## BaBiCdF, (100)-oriented film, about 9 Å thick (on the ordered crystal's own axes)
HISS results
E_vac − E_CBM: 2.17 eV

## Si2CGe in Cm, (010) surface, 6.6 Å film
PBEsol results
γ_surf: 1.20 J/m²

## BaCaAu2 in P4/mmm
MACE-MPA-0 (machine-learned potential) results
volume: 28.3 Å³ per atom

## cubic Laves phase Co2Ti, Be_Co defect, 1 in 16
HSE06 results
average DOS within approximately ±0.4 eV of the Fermi level: 0.839 states/eV per atom